First-principles data

According to LDA, rhombohedral PdRu (R3̄m) (remark: doubtful: it includes the strain energy of another functional's geometry) has a ΔEf of 0.23 eV per atom.